fluorine-terminated m-HfO2(001) with a bridging F density of 7.6 nm⁻², F atom (in C4F5; bonded to C, and to Hf of the surface) of reacted hexafluorobutadiene (split into C4F5 (on Hf and O) and F (on Hf)), surface coverage 0.95 nm⁻² / r2SCAN ΔSCF on r2SCAN+rVV10 geometries (remark: not checked against measurements; one of several forms of this termination; the surface is metastable, as it has a lower form; other products may be lower) / F 1s chemical shift referenced to F bonded to C in gas-phase C4F6 (F–C 1.35 Å) -0.24 eV / initial-state part of the F 1s shift (relative to F bonded to C in gaseous C4F6, F-C 1.35 Å) 1.38 eV / final-state (screening) part of the F 1s shift (relative to F bonded to C in gaseous C4F6, F-C 1.35 Å) -1.62 eV